## W2AlInO8 (tungsten aluminum indium oxide) [Cm]
HSE12s results
calculated band gap: 2.07 eV

## Pb2FeTaO6 (lead iron tantalate) [P4/mmm]
MS2 results
remark: not the ground state; doubtful: the run may have ended in a false, metastable or unconverged electronic or spin state
net magnetic moment: 0.10 μB per atom